DFT results

Crystal & Symmetry & Method & Calculated band gap [eV] \\
\hline
SnHfSiO₆ & P1 & PBE0@PBE & 5.82 \\